Simulation summary

| Compound | Symmetry | System | Method | Remark | Top optical phonon [cm⁻¹] |
|---|---|---|---|---|---|
| ZnIr$_{2}$Ge | P4/mmm | - | HSE06 | without LO-TO splitting | 258 |
| NiRuW$_{2}$ | I4/mmm | - | SevenNet-l3i5 (machine-learned potential) | without LO-TO splitting | 195 |
| K6Cu2IBr3 | C2 | - | PBEsol | without LO-TO splitting | 134 |
| SnCu$_{4}$SiS$_{6}$ | Cm | biaxial ε$_{∥}$ = -1.2%, (001) plane | HSE06 | without LO-TO splitting | 555 |
| GaScBaTe$_{4}$ | P$\bar{4}$2m | in the BaAlGaTe$_{4}$ lattice | PBEsol | without LO-TO splitting | 266 |
| ZnNb$_{2}$Cl$_{6}$ | C2/m | - | r2SCAN+D3(BJ) | without LO-TO splitting | 349 |
| Al6NP5 | Pmm2 | - | PET-OMat-S (machine-learned potential) | without LO-TO splitting | 623 |
| BaSrBi10 | C2/m | +4.5% shear strain between [010] and [100] | PBEsol | without LO-TO splitting | 120 |
| Sn$_{2}$Rh | I4/mcm | biaxial ε$_{∥}$ = +3%, (110) plane | WC | without LO-TO splitting | 195 |
| RbScO2 | P63/mmc | -2% uniaxial strain along [1-100] | PBEsol | without LO-TO splitting | 593 |
| HgNa$_{2}$S$_{2}$ | I4/mmm | - | PBEsol | without LO-TO splitting | 371 |
| AgCu5 | P4/mmm | -1.5% uniaxial strain along [110] | HSE06 | doubtful: the k-mesh, or the interpolation on it, may be too coarse; without LO-TO splitting | 222 |
| ZrTiSi | I4/mmm | - | PET-OMat-S (machine-learned potential) | without LO-TO splitting | 331 |
| TaCs3S4 | I-43m | - | r2SCAN | without LO-TO splitting | 425 |
| MoWZr | I4mm | - | PBEsol | without LO-TO splitting | 250 |
| ordered Rb$_{0.8}$K$_{0.2}$H | R$\bar{3}$m | - | PET-OMAD-S (machine-learned potential) | without LO-TO splitting | 769 |